| compound | space group | case | functional | remark | mean electron effective mass [m_e] | expt. |
|---|---|---|---|---|---|---|
| W2Mo2S3Se5 | Pm | - | DFT (LDA) | doubtful | 0.60 | - |
| LiMnO2 (lithium manganese oxide) | P-1 | - | DFT (PBE) | - | 1.94 | - |
| thortveitite-type Mn2V2O7 | - | +3% biaxial strain parallel to (100), zero out-of-plane strain | DFT (PBE) | doubtful | 1.42 | - |
| KSrCO3F | P-6m2 | +4.5% axial strain along [0001] at fixed cross-section | DFT (PBEsol) | - | 0.61 | - |
| ScPb2BiO6 (scandium lead bismuth oxide) | Fm-3m | - | DFT (LDA) | - | 0.44 | - |
| wurtzite SnC | - | (0001) plane strained biaxially by +1.5% | optB88-vdW | - | 0.05 | - |
| La2YAlO6 (lanthanum yttrium aluminum oxide) | P4/mmm | - | DFT (r2SCAN) | - | 0.68 | - |
| In3Al2N5 (indium aluminum nitride) | I-4m2 | - | DFT (PBEsol) | - | 0.09 | - |
| Ga3AlN4 (gallium aluminum nitride) | Pm | - | PBE+D3 | - | 0.20 | - |
| ScCl3 (scandium chloride) | R-3 | (0001) plane strained biaxially by +3% | r2SCAN+rVV10 | doubtful | 4.79 | - |
| PbHgTe2 (lead mercury telluride) | R3m | (0001) plane strained biaxially by +2.4% | PBE+D3(BJ) | - | 0.25 | - |
| ScB7N8 | Cm | uniaxial [010] strain of +3% | PBE+D3(BJ) | - | 1.11 | - |
| CdZnTe2 (cadmium zinc telluride) | R3m | (0001) plane strained biaxially by -1.2% | revTPSS | - | 0.08 | - |
| Na2Mg2CS | P4mm | +1.5% biaxial strain parallel to (001), zero out-of-plane strain | DFT (r2SCAN) | - | 0.21 | - |
| Bi3AsSe6 | - | sheet, +1.2% uniaxial strain along a shortest lattice vector | DFT (PBE) | - | 0.12 | - |
| CdZnTi2O6 (cadmium zinc titanium oxide) | R3 | (0001) plane strained biaxially by +0.5% | DFT (PBEsol) | - | 2.84 | - |
| high quartz (SiO2) | - | - | DFT (PBEsol) | - | 0.52 | SiO2 (amorphous): electron mass = 0.5 m_e (film, tunnelling effective mass, thermally grown thin oxide, Fowler-Nordheim tunnelling) |
| Se5S | P1 | uniaxial [001] strain of -1% | r2SCAN+D3(BJ) | - | 0.27 | - |
| Ca2SO | P4/mmm | - | DFT (r2SCAN) | - | 0.42 | - |
| Ga4Al2P3As3 | Cm | uniaxial [010] strain of +3% | DFT (PBEsol) | - | 0.09 | - |
| cubic Li3Bi | - | - | DFT (PBEsol) | - | 0.35 | - |
| SnSiO4 | F-43m | - | DFT (r2SCAN) | - | 0.50 | - |
| SnGe6SeTe6 | Cm | - | DFT (PBEsol) | - | 0.31 | - |
| WSTe | R3m | at 1 GPa | TASK | - | 0.42 | - |